Within r2SCAN+D3(BJ)-ATM, scheelite LuNbO₄ ((001) biaxial strain, ε = +1%) is found to have a mean electronic relative permittivity of 4.567, a long-wavelength refractive index (mean over directions) of 2.137 and a birefringence (extraordinary less ordinary index) of -0.086.